First-principles data

r2SCAN predicts that ζ-dimanganese nitride (Pbcn) (T/K = 300) (remark: These force constants put the top of the spectrum at 523 cm⁻¹, where frozen waves give 577, so the fit is doubtful) has a frequency at which the normalised accumulated lattice thermal conductivity reaches 50% of 102 cm^-1 and a frequency at which the normalised accumulated lattice thermal conductivity reaches 90% of 178 cm^-1.